Computed values

the (10-10) Os3Mn surface (P63/mmc, no. 194) was studied in r²SCAN, where its γ_surf equals 2.9 J/m².
Within r²SCAN, the (213) surface of CoBe3 (I4/mmm) is found to have a γ_surf of 2.7 J/m².
Within r²SCAN, the (11-23) Al5Mn surface (R-3c, no. 167) is found to have a γ_surf of 1.1 J/m².
the (1 1 2) Fe2MnB4 surface (Immm, no. 71) was studied in r²SCAN+rVV10, where its γ_surf equals 2.3 J/m².
the (2 1 0) CoB surface (Pnma, no. 62) (no spin) was studied in r²SCAN, where its γ_surf equals 2.4 J/m².
Within r²SCAN, the (1 0 0) Hf2Ag3F14 surface (C2/m, no. 12) is found to have a γ_surf of 0.4 J/m².
Within r²SCAN, the (01-12) surface of Ga2Se3 (R-3c) is found to have a γ_surf of 0.1 J/m².
The (001) surface of KCl5 (P-1) was studied in r²SCAN+rVV10, where its γ_surf equals 0.2 J/m².